Crystal  Case  Functional  Remark  e²Qq/h for ¹⁰¹Ru [MHz]
rutile GeO$_2$  germanium-site ruthenium (Ru$_{\mathrm{Ge}}$), charge +1, spin 3/2, about D2h symmetry, nucleus: Ru with 6 O at 1.91 to 1.94 Å, part of the defect and with the most spin  PBEsol on HSE06 geometries  not checked against measurements; not a gapped ground state in this method  44.6